Crystal, Space group, System, observed, Theory, Remark, Result
Y2MnCuC, P4/mmm, -, -, r2SCAN, not the ground state, unit-cell parameter a 4.948 Å; lattice parameter c 3.847 Å
silicon dioxide, P6_322, -, "a = 5.05, c = 8.25 Å (tridymite, hexagonal P6322, high-temperature form, exists 350-465 C)", HSE06, -, unit-cell parameter a 5.079 Å; lattice parameter c 8.555 Å
Li2CuAsS4, I-42m, "Sb substituting for S, 1 in 20", -, HSE06, -, unit-cell parameter a 5.333 Å; lattice parameter c 11.15 Å; average bond length at the dopant site (4 nearest neighbors) 2.662 Å; lattice volume change on a per-atom basis 2.099 %
La6Al7, R-3m, -, -, r2SCAN, -, unit-cell parameter a 5.861 Å; lattice parameter c 33.06 Å; crystal density 5.178 g cm⁻³; mean nearest-neighbour (NN) spacing 3.012 Å; minimum distance between any two atoms 2.869 Å
Sr3Ga3N5, P-1, "P substituting for N (site 2 of 5), 1 in 20", -, r2SCAN, -, unit-cell parameter a 5.972 Å; length of lattice vector b 7.319 Å; lattice parameter c 8.771 Å; average bond length at the dopant site (2 nearest neighbors) 2.282 Å; lattice volume change on a per-atom basis 2.849 %
BZO, I4/mcm, "C incorporated on the O sublattice (6-fold site), 1 in 24", -, r2SCAN, -, unit-cell parameter a 5.935 Å; lattice parameter c 8.545 Å; average bond length at the dopant site (2 nearest neighbors) 2.271 Å; lattice volume change on a per-atom basis 1.233 %
Cd5ZnSe3Te3, P3m1, "Sb substituting for Te (site 2 of 3), 1 in 9", -, r2SCAN, -, unit-cell parameter a 4.410 Å; lattice parameter c 21.97 Å; average bond length at the dopant site (4 nearest neighbors) 2.656 Å; lattice volume change on a per-atom basis -0.181 %
trirutile Ta2VO6, -, "Ag incorporated on the Ta sublattice, 1 in 8", -, r2SCAN, not the ground state, unit-cell parameter a 4.745 Å; lattice parameter c 9.232 Å; average bond length at the dopant site (6 nearest neighbors) 2.286 Å; lattice volume change on a per-atom basis -0.231 %